formula, symmetry, case, functional, result
Al4Ni2ScCa(010), "Amm2, no. 38", 6.0 Å film, DFT-HSE06, WF 3.8 eV
VPd, P4/mmm, -, DFT-r2SCAN, E_form -0.2 eV atom⁻¹